We ran LDA on Mo5Ni (Cmmm) (P = 7.5 GPa) and found that its density of states within about 0.2 eV of the Fermi level is 0.987 states/eV per atom.
We ran GGA-PBE on α-TiPd and found that its density of states within about 0.2 eV of the Fermi level is 1.222 states/eV per atom, its mean Fermi velocity is 2.817 10⁵ m/s and its energy relative to the CsCl type structure is -79.19 meV/atom.
When PtIrGeSi (Pmn21) is calculated with LDA+SOC, the density of states within about 0.2 eV of the Fermi level is 0.154 states/eV per atom.
When Ge3Si2C (Imm2) (under uniaxial strain of -1.5% in the [001] direction) is calculated with LDA, the density of states within about 0.2 eV of the Fermi level is 0.063 states/eV per atom, the energy relative to the unstrained cell is 1.547 meV/atom and the uniaxial stress, positive in tension is -1.930 GPa.